Calculated properties

formula & symmetry & theory & reflectivity at 450 nm [%] & reflectivity at 550 nm [%] & reflectivity at 633 nm [%] & reflectivity at 650 nm [%] \\
\hline
rhombohedral Sc4IrAu2 & No. 166 & DFT-r2SCAN & 33 & 44 & 54 & 55 \\